DFT results

HSE06 ΔSCF on r2SCAN+rVV10 geometries predicts that a surface Hf atom (bonded to 5 O and N, and to Br of the adsorbate; 1.2 Å below the adsorbate-free surface's top heavy atom) beside reacted HBr (split into Br (on Hf) and H (on O)) on monoclinic HfO2(001) after amination, with bridge-bonded NH2 at 3.8 nm⁻² and bridge-bonded OH at 3.8 nm⁻² (coverage 0.95 per nm²) (remark: its lab check passed, but had no case like this; the surface is metastable, as it has a lower form; its calibration, in a metal, may not carry over; other products may be lower; less sure for a transition metal in a compound) has a Hf 4f7/2 core ionization energy (relative to the vacuum level of the surface with no adsorbate, calibrated using one experimental peak) of 20.55 eV.